Zn2Co3B2 [Cmmm], constrained to the Co3Al2B2 lattice by MACE-MPA-0 (machine-learned potential) => bulk modulus 215 GPa
TiNb3O8 [Pmmm] by MACE-MPA-0 (machine-learned potential) => bulk modulus 218 GPa
wurtzite SiGe by GFN1-xTB (tight binding) => bulk modulus 76 GPa
Au4CoGa [Cmmm] by GGA-PBEsol => bulk modulus 162 GPa
Cd2HgS2Te [P3m1] by Stillinger-Weber (force field) => bulk modulus 54 GPa
Fe2WV3 [P4/mmm] by MACE-MPA-0 (machine-learned potential) => bulk modulus 237 GPa
CaSrSb [I4/mmm] by PET-MAD-S 1.6 (machine-learned potential) => bulk modulus 36 GPa
Cr4UC4 [I4/m] by r²SCAN => bulk modulus 238 GPa
C13H6F4O4Se [P2_12_12_1] by r2SCAN+D3(BJ) => bulk modulus 12 GPa
Ta5Nb3N6 [C2/m] by GGA-PBEsol => bulk modulus 321 GPa
InCuPdZr [F-43m] by PET-OMat-S (machine-learned potential) => bulk modulus 127 GPa
Ni4Fe3Si [I4/mmm] by PET-OMat-S (machine-learned potential) => bulk modulus 181 GPa
NbMn2Ga [Fm-3m], on the lattice of MoMn2Ga by r²SCAN => bulk modulus 124 GPa
WMnMg2O6 [P2_1/c] by PET-OMat-S (machine-learned potential) => bulk modulus 131 GPa
AlCdPdHf [F-43m] by r²SCAN => bulk modulus 134 GPa
InLiLa [P6_3/mmc] by PET-MAD-S 1.6 (machine-learned potential) => bulk modulus 40 GPa
Ni2Co3Si5 [P4/mmm] by HSE => bulk modulus 218 GPa
Cs2N3I [P4/mbm] by SevenNet-0 (machine-learned potential) => bulk modulus 9 GPa
FeTa6Sb2 [P-62m] by MACE-MPA-0 (machine-learned potential) => bulk modulus 212 GPa
In4SiC4 [P6_3mc] by r²SCAN => bulk modulus 113 GPa
Al6N5Sb [R3] by vdW-DF2 => bulk modulus 122 GPa
C26H16Se2 [P2/c] by rVV10 => bulk modulus 13 GPa
LuAlSi2 [P-3m1] by r²SCAN => bulk modulus 88 GPa
NbHfCGe [P-3m1] by PET-OMAD-S (machine-learned potential) => bulk modulus 160 GPa